Simulation summary

## Ba2Ag2SeTeBr2 (space group #99)
DFT-PBEsol results
volume: 28.1 Å^3/atom

## AsB3O6 (space group C2)
mTASK results
electron band mass: 1.40 m0